Task: estimate the r2SCAN+rVV10 result for a (331)-oriented surface of vacancy-ordered double perovskite Cs₂SnCl₆ (terminated by 2 Cl over CsCl).
Answer: filled surface states above valence top 0.24 eV and tensile surface stress averaged over directions 0.0 N/m

Task: estimate the r2SCAN with HSE06 band edges result for interstitial Ru (Ruᵢ) in rhombohedral YOF.
Answer: unpaired electrons (charge -2) 0.00

Q: What does r2SCAN+rVV10 with HSE06 band edges give for C on the O site (C_O) in triclinic F2 O3 Te2 (space group P-1) (Wyckoff position 2i (0.01, 0.87, 0.7)) (remark: further charges may be stable)?
A: The emission width at 300 K (electron capture at charge -1) is 0.69 eV.

Task: estimate the r2SCAN with HSE06 band edges result for a Se vacancy (V_Se) in NaCl-type MgSe (at the chemical potential limit most favorable to the defect) (remark: further charges may be stable).
Answer: formation energy with Fermi level at valence band top (charge +2) -2.51 eV, formation energy with Fermi level at valence band top (charge +1) -0.64 eV and formation energy with Fermi level at valence band top (charge 0) 1.56 eV

Task: estimate the r2SCAN with HSE06 band edges result for F on O's site in LaY7O12 (space group C2/c) (site 8f at 0.13 0.36 0.03) (remark: further charges may be stable).
Answer: unpaired electrons (charge +1) 0.00 and unpaired electrons (charge 0) 1

Q: What does r²SCAN give for a (01-12)-oriented surface of rhombohedral Cu1 Lu1 O2 (space group R-3m) (terminated by O over LuCu, from the bulk band edges)?
A: The ionization energy is 4.88 eV.

Task: estimate the HSE result for a (100)-oriented surface of monoclinic Ni3 O8 Zn2 (space group C2/m) (terminated by Zn over 4 O, from the bulk band edges).
Answer: ionization energy 7.83 eV

Q: What does CCSD(T) embedded in RPA+ give for migration of the Zn interstitial in diamond-cubic Si (+2 charge state)?
A: The migration barrier (in all three dimensions) is 0.44 eV.

Task: estimate the r2SCAN with HSE06 band edges result for F on the O site (F_O) in monoclinic Mg1 O6 P2 (space group C2/c) (Wyckoff position 8f (0.03, 0.38, 0.4)).
Answer: zero phonon line (hole capture at charge -1) 4.68 eV, relaxation energy (hole capture at charge -1) 2.06 eV, mean phonon energy (hole capture at charge -1) 74 meV, lower bound on the Huang Rhys factor (hole capture at charge -1) 28.0, classical barrier to nonradiative capture (hole capture at charge -1) 0.83 eV and emission peak if radiative (hole capture at charge -1) 2.62 eV

Q: What does HSE give for migration of the In interstitial in diamond-cubic Ge (+1 charge state)?
A: The migration barrier (in all three dimensions) is 1.35 eV.

Q: What does DD-RSH-CAM give for interstitial H (Hᵢ) in rhombohedral Bi1 Cs1 F6 (space group R-3)?
A: The transition level above valence band (+1/0) is 6.11 eV, the transition level below conduction band (+1/0) is 2.95 eV, the transition level above valence band (0/-1) is 7.06 eV and the transition level below conduction band (0/-1) is 2.01 eV.

Task: estimate the r²SCAN result for the (01-11) surface of Cs2TcF6 (space group P-3m1) (ending in 2 F over F, from the bulk band edges).
Answer: ionization energy 6.33 eV

Task: estimate the r²SCAN result for the (101) surface of Ni5Zn2Al (space group I4/mmm) (ending in Ni over Ni and Ni).
Answer: work function 4.73 eV

Q: What does HSE give for the (100) surface of Bi2Ga2Al2O9 (space group Pbam) (ending in Bi over Ga, from the bulk band edges)?
A: The ionization energy is 5.56 eV.

Q: What does HSE give for a random alloy of La0.375Y0.625VO4 (space group I41/amd)?
A: The gaps to the conduction edge at other points (near k = (0, 0, 0.19)) is 4.65 eV.

Q: What does r²SCAN give for a (010)-oriented surface of orthorhombic Al1 Mo1 O7 V1 (space group Pnma) (terminated by 2 O over AlVMoO₃)?
A: The surface energy is 0.79 J/m2.